HISS gives a (11$\bar{2}$0) slab of Co$_{2}$PdNi (space group P$\bar{6}$m2) (film 6.4 angstroms in thickness) (remark: doubtful: the cells may be in different spin or electronic states, so their differences needn't come from the stated change) a work function Φ of 4.19 eV.

HSE06 predicts that a (100) slab of Ir$_{4}$Pt$_{5}$ (space group I4/mmm) (film 12.4 angstroms in thickness) has a work function Φ of 5.19 eV.

PBEsol gives a (010) slab of MnFeB$_{2}$ (space group Amm2) (film 4.3 angstroms in thickness) a work function Φ of 4.70 eV.

r2SCAN+D3(BJ) predicts that an atomically thin sheet of HfTe (space group P4/nmm) (3 layers thick) has a work function Φ of 3.43 eV.

v2-sregTM predicts that the (110) surface of MgHf2S4 (space group C2/m) (10.2 Å film) has a work function Φ of 4.13 eV.

LDA gives a (101) slab of CaPb (space group P4/mmm) (film 11.2 angstroms in thickness) a work function Φ of 3.68 eV.

LDA predicts that a (110) slab of Ti$_{3}$Ta$_{2}$Ru$_{4}$Co (space group P4mm) (film 8.6 angstroms in thickness) has a work function Φ of 4.33 eV.

HSE06 predicts that a (10$\bar{1}$0) slab of Mg$_{2}$PdGa$_{3}$ (space group P6$_{3}$/mmc) (film 13.6 angstroms in thickness) has a work function Φ of 3.90 eV.

r²SCAN predicts that the (100) surface of Hf2AlSi2 (space group Immm) (5.7 Å film) has a work function Φ of 4.38 eV.

PBEsol predicts that the (10-11) surface of Rh2Ni3 (space group R-3m) (4.5 Å film) has a work function Φ of 4.97 eV.

PBEsol gives a (110) slab of AuSb (space group Fm$\bar{3}$m) (film 10.0 angstroms in thickness) a work function Φ of 4.77 eV.

PBEsol predicts that a (100) slab of Co$_{6}$Pd (space group I4/mmm) (film 3.8 angstroms in thickness) has a work function Φ of 4.43 eV.

HSE06 predicts that a (101) slab of ScV$_{2}$Ga$_{4}$ (space group I4/mmm) (film 4.0 angstroms in thickness) has a work function Φ of 4.56 eV.

PBEsol predicts that a (110)-oriented slab of BaPdGa (slab thickness of about 10 Å, indexed in the ordered cell, Ba atoms nearest the surface replaced with Ca) has a work function Φ of 2.77 eV.

r²SCAN gives a (010) slab of ScZrCoSi$_{2}$ (space group C2/m) (film 7.7 angstroms in thickness) a work function Φ of 4.19 eV.

r2SCAN+SOC gives the (101) surface of Au2Sn (space group I4/mmm) (13.6 Å film) a work function Φ of 4.41 eV.

optB86b-vdW predicts that a (100) slab of LaPdNiGe$_{2}$ (space group P4/nmm) (film 4.2 angstroms in thickness) has a work function Φ of 4.02 eV.

r²SCAN predicts that the (11-20) surface of MgYNi2Ga2 (space group P-3m1) (6.2 Å film) has a work function Φ of 4.20 eV.

PBEsol predicts that the (010) surface of NbW4Mo (space group Amm2) (9.5 Å film) has a work function Φ of 4.32 eV.

HSE06 gives a (010) slab of Ca$_{3}$Mg$_{2}$In$_{3}$ (space group Immm) (film 4.9 angstroms in thickness) a work function Φ of 2.59 eV.

SG4 gives a (10$\bar{1}$0) slab of CaSbF$_{6}$ (space group R$\bar{3}$) (film 8.7 angstroms in thickness) a work function Φ of 5.90 eV.

SG4 gives the (101) surface of Mg4Pd5Au (space group P4/mmm) (12.6 Å film) a work function Φ of 3.79 eV.

r²SCAN predicts that a (110) slab of Nb$_{3}$Ir$_{4}$Zn (space group P4/mmm) (film 10.1 angstroms in thickness) has a work function Φ of 4.49 eV.

PBEsol gives the (10-10) surface of La6GaSn2 (space group P-62m) (21.2 Å film) a work function Φ of 2.81 eV.